First-principles data

amorphous B59Si41 oxide by r2SCAN+rVV10 (remark: a learned potential made the glass) -> longitudinal speed of sound 4.39 km s⁻¹, vT 2.50 km s⁻¹
amorphous Si0.9B0.1OxNy (N/(N+O) = 0.57) by r2SCAN+rVV10 (remark: a learned potential made the glass) -> longitudinal speed of sound 8.79 km s⁻¹, vT 5.06 km s⁻¹
amorphous Si0.87B0.13OxNy (N/(N+O) = 0.23) by r2SCAN+rVV10 (remark: a learned potential made the glass) -> longitudinal speed of sound 6.47 km s⁻¹, vT 3.83 km s⁻¹
amorphous Al0.43Mg0.23Si0.18B0.16OxNy (N/(N+O) = 0.47) by r2SCAN+rVV10 (remark: a learned potential made the glass) -> longitudinal speed of sound 8.20 km s⁻¹, vT 4.53 km s⁻¹
amorphous Si0.77B0.23OxNy (N/(N+O) = 0.23) by r2SCAN+rVV10 (remark: a learned potential made the glass) -> longitudinal speed of sound 6.50 km s⁻¹, vT 3.84 km s⁻¹
amorphous Si0.9B0.1OxNy (N/(N+O) = 0.05) by r2SCAN+rVV10 (remark: a learned potential made the glass) -> longitudinal speed of sound 6.22 km s⁻¹, vT 3.72 km s⁻¹
amorphous Si0.54B0.46OxNy (N/(N+O) = 0.1) by r2SCAN+rVV10 (remark: a learned potential made the glass) -> longitudinal speed of sound 5.23 km s⁻¹, vT 3.01 km s⁻¹
amorphous Si50B41Zr9 oxide by r2SCAN+rVV10 (remark: a learned potential made the glass) -> longitudinal speed of sound 4.59 km s⁻¹, vT 2.71 km s⁻¹
amorphous Si58B32P10 oxide by r2SCAN+rVV10 (remark: a learned potential made the glass; the cells have voids) -> longitudinal speed of sound 5.19 km s⁻¹, vT 3.11 km s⁻¹
amorphous O0.6B0.4 by r2SCAN+rVV10 (remark: a learned potential made the glass) -> longitudinal speed of sound 3.78 km s⁻¹, vT 2.13 km s⁻¹
amorphous Si0.5B0.22Y0.18Al0.1O1.75 by r2SCAN+rVV10 (remark: a learned potential made the glass) -> longitudinal speed of sound 5.32 km s⁻¹, vT 2.97 km s⁻¹
amorphous Si0.5B0.22Li0.18Al0.1O1.57 by r2SCAN+rVV10 (remark: a learned potential made the glass) -> longitudinal speed of sound 5.48 km s⁻¹, vT 3.16 km s⁻¹
amorphous Si0.55B0.23Al0.22OxNy (N/(N+O) = 0.5) by r2SCAN+rVV10 (remark: a learned potential made the glass) -> longitudinal speed of sound 8.19 km s⁻¹, vT 4.76 km s⁻¹
amorphous Si0.38B0.34Al0.28O1.69 by r2SCAN+rVV10 (remark: a learned potential made the glass; the cells have voids) -> longitudinal speed of sound 5.44 km s⁻¹, vT 3.16 km s⁻¹
amorphous B0.65Na0.35O1.15 by r2SCAN+rVV10 (remark: a learned potential made the glass) -> longitudinal speed of sound 4.67 km s⁻¹, vT 2.44 km s⁻¹
amorphous Al0.52B0.48OxNy (N/(N+O) = 0.24) by r2SCAN+rVV10 (remark: a learned potential made the glass) -> longitudinal speed of sound 7.64 km s⁻¹, vT 4.25 km s⁻¹
amorphous Si0.77Zr0.18B0.05OxNy (N/(N+O) = 0.26) by r2SCAN+rVV10 (remark: a learned potential made the glass) -> longitudinal speed of sound 6.42 km s⁻¹, vT 3.71 km s⁻¹
amorphous Si56B38Ca6 oxide by r2SCAN+rVV10 (remark: a learned potential made the glass; the cells have voids) -> longitudinal speed of sound 4.99 km s⁻¹, vT 2.98 km s⁻¹
amorphous Si0.35Al0.31B0.2P0.14O1.815 by r2SCAN+rVV10 (remark: a learned potential made the glass) -> longitudinal speed of sound 5.62 km s⁻¹, vT 3.27 km s⁻¹
amorphous Si0.67Zr0.24B0.09OxNy (N/(N+O) = 0.16) by r2SCAN+rVV10 (remark: a learned potential made the glass) -> longitudinal speed of sound 5.90 km s⁻¹, vT 3.39 km s⁻¹
amorphous Si51B25Zr24 oxynitride with 24% N by r2SCAN+rVV10 (remark: a learned potential made the glass) -> longitudinal speed of sound 6.13 km s⁻¹, vT 3.48 km s⁻¹
amorphous Al0.45B0.27Si0.23Ba0.05O1.59 by r2SCAN+rVV10 (remark: a learned potential made the glass; the cells have voids) -> longitudinal speed of sound 5.65 km s⁻¹, vT 3.10 km s⁻¹
amorphous Si61B32Zn7 oxide by r2SCAN+rVV10 (remark: a learned potential made the glass) -> longitudinal speed of sound 4.70 km s⁻¹, vT 2.73 km s⁻¹
amorphous Si0.92B0.08OxNy (N/(N+O) = 0.59) by r2SCAN+rVV10 (remark: a learned potential made the glass) -> longitudinal speed of sound 8.76 km s⁻¹, vT 5.06 km s⁻¹